With ωB97X-D3(BJ), we obtain for gaseous GeCl2(thf)⁻ (doublet, in loosely held pieces, anion of: dichloro(tetrahydrofuran)germanium) a shortest Ge–Cl distance of 2.313 Å and a Ge–O distance of 4.897 Å.
Calculations on gaseous GeCl3(OAc)⁺ (doublet, cation of: (acetato)trichlorogermane) with ωB97X-D3(BJ) yield a length of the shortest bond between central Ge and ligand Cl of 2.067 Å, a largest Ge–Cl separation between centre and ligand of 2.117 Å, a length of the shortest bond between central Ge and ligand O of 1.864 Å, a largest Ge–O separation between centre and ligand of 3.103 Å, a min ∠Cl-Ge-Cl of 114 degrees and a maximum Cl-Ge-Cl angle of 117 degrees.
Calculations on gaseous GeCl3(NH2) (name: aminotrichlorogermane) with ωB97X-D3(BJ) yield a length of the shortest bond between central Ge and ligand Cl of 2.116 Å, a largest Ge–Cl separation between centre and ligand of 2.132 Å, a Ge–N distance of 1.800 Å, a min ∠Cl-Ge-Cl of 107 degrees, a maximum Cl-Ge-Cl angle of 111 degrees and a θ_min(Cl–Ge–N) of 108 degrees.
Calculations on gaseous GeCl3(OtBu)⁻ (doublet, anion of: (tert-butoxy)trichlorogermane) with ωB97X-D3(BJ) yield a length of the shortest bond between central Ge and ligand Cl of 2.210 Å, a largest Ge–Cl separation between centre and ligand of 2.384 Å, a Ge–O distance of 1.791 Å, a min ∠Cl-Ge-Cl of 102 degrees, a maximum Cl-Ge-Cl angle of 148 degrees and a θ_min(Cl–Ge–O) of 98 degrees.
Calculations on gaseous GeCl3(Me-amd)⁺ (doublet, cation of: trichloro(N,N'-dimethylacetamidinato)germane) with ωB97X-D3(BJ) yield a length of the shortest bond between central Ge and ligand Cl of 2.093 Å, a largest Ge–Cl separation between centre and ligand of 2.108 Å, a length of the shortest bond between central Ge and ligand N of 1.961 Å, a largest Ge–N separation between centre and ligand of 2.577 Å, a min ∠Cl-Ge-Cl of 107 degrees and a maximum Cl-Ge-Cl angle of 118 degrees.
Calculations on gaseous GeCl3(NEtMe)⁻ (doublet, anion of: trichloro(ethylmethylamino)germane) with ωB97X-D3(BJ) yield a length of the shortest bond between central Ge and ligand Cl of 2.257 Å, a largest Ge–Cl separation between centre and ligand of 2.387 Å, a Ge–N distance of 1.856 Å, a min ∠Cl-Ge-Cl of 99 degrees, a maximum Cl-Ge-Cl angle of 148 degrees and a θ_min(Cl–Ge–N) of 99 degrees.